At the DFT (r2SCAN) level, AlB$_3$SbAs$_3$ (#160) (remark: doubtful: it includes the strain energy of another functional's geometry) shows a ΔE$_{mix}$ vs. P$\bar{4}$3m AlB$_3$Sb$_4$ and P$\bar{4}$3m AlB$_3$As$_4$ of 43.54 meV atom⁻¹.